DFT results

| crystal | symmetry | case | method | remark | defect formation energy [eV] |
|---|---|---|---|---|---|
| layered antiperovskite Li7O2Br3 | - | neutral oxygen vacancy, relative to the pure elements, supercell of 24 atoms | PBEsol | - | 6.5 |
| NbZr3Si4C8 | Pm | neutral zirconium antisite on the silicon site (site 4 of 4), relative to the pure elements, supercell of 32 atoms | rev-vdW-DF2 | doubtful: it includes the strain energy of another functional's geometry | 0.1 |
| scandium indium gallium nitride (ScInGaN3) | Cc | neutral scandium vacancy, relative to the pure elements, supercell of 36 atoms | r2SCAN | - | 9.8 |
| Sc5RuPd4 | P4/mmm | neutral Pd vacancy (site 2 of 2), 40-atom cell, from the pure elements | r2SCAN+D3(BJ) | doubtful: it includes the strain energy of another functional's geometry | 2.6 |
| tantalum indium selenide (Ta3In2Se6) | C2 | neutral indium vacancy, relative to the pure elements, supercell of 33 atoms | PBEsol | - | 0.1 |
| intermetallic Rh2Cd5 | Pbam | neutral interstitial argon, supercell of 28 atoms, under rhodium-rich conditions | PET-OMat-S (machine-learned potential) | - | 3.5 |
| titanium manganese antimonide (TiMn2Sb) | Fm-3m | neutral manganese vacancy, relative to the pure elements, supercell of 32 atoms | BEEF-vdW | doubtful: it includes the strain energy of another functional's geometry | 0.0 |
| Zr3Pd5 | P4/mmm | neutral Zr vacancy (14-fold site), 32-atom cell, Zr-rich | PBEsol | - | 3.2 |
| intermetallic Y3Zn11 | C2/m | neutral interstitial oxygen, supercell of 28 atoms, under yttrium-rich conditions | r2SCAN | - | -3.4 |
| Co13Pd | Cm | neutral Co vacancy (site 3 of 13), 42-atom cell, Pd-rich | r2SCAN | - | 1.8 |
| yttrium scandium aluminum nitride (Y2Sc3AlN6) | C2 | neutral aluminum vacancy, relative to the pure elements, supercell of 48 atoms | r2SCAN+D3(BJ) | - | 7.3 |
| ordered Zr0.5Ti0.5Te2 | P2/m | neutral zirconium antisite on the titanium site, relative to the pure elements, supercell of 24 atoms | HSE06+D3(BJ) | doubtful: it includes the strain energy of another functional's geometry | -0.9 |
| zirconium niobium aluminum carbide (Zr3NbAl2C2) | P3m1 | neutral zirconium antisite on the niobium site, relative to the pure elements, supercell of 32 atoms | PBEsol | - | -0.3 |
| sodium mercury fluoride (Na3HgF6) | R3 | neutral sodium vacancy (site 2 of 3), relative to the pure elements, supercell of 30 atoms | HSE06 | doubtful: it includes the strain energy of another functional's geometry | 6.6 |
| intermetallic Sc2Pt9Zn | P4/mmm | neutral scandium vacancy, relative to the pure elements, supercell of 24 atoms | PBEsol | - | 5.7 |
| barium strontium bismuth fluoride (BaSrBiF2) | I4mm | neutral barium vacancy, relative to the pure elements, supercell of 25 atoms | BEEF-vdW | doubtful: it includes the strain energy of another functional's geometry | 3.5 |